Calculated properties

Formula, Symmetry, Case, Functional, Result
CsCl-type InPd, -, "Ca_Pd defect, 1 of 16 replaced", PBEsol, density of states within about 0.4 eV of the Fermi level 0.378 states/eV per atom
Bi3La7N2, I4/mmm, "V_La^{×} defect (site 3 of 3), 24-atom supercell", PBEsol, density of states within about 0.4 eV of the Fermi level 0.713 states/eV per atom
Mg14MnBi, P-6m2, "neutral Mn interstitial, 32-atom cell", HSE06, density of states within about 0.4 eV of the Fermi level 0.384 states/eV per atom; spin polarisation near the Fermi level -13.22 %; net spin moment of the cell 12.27 μB; largest spin moment on one atom 4.589 μB
Sn9La2Mg, P4/mmm, "Ga_Sn defect (site 3 of 4), 1 of 18 replaced", rev-vdW-DF2, density of states within about 0.4 eV of the Fermi level 0.531 states/eV per atom